DFT results

| crystal | space group | system | method | result |
|---|---|---|---|---|
| CoAl6 | R-3m | Al-site Ga (site 1 of 3), 1 out of 24 | LDA | lattice parameter a 2.792 Å; c-axis length 45.51 Å; average of the 3 shortest interatomic distances from the doping site 2.411 Å; relative change in volume per atom -0.069 % |
| GeSiN2O (100) | P21 | thickness t = 9.7 Å | r2SCAN+D3(BJ) | EA 3.70 eV |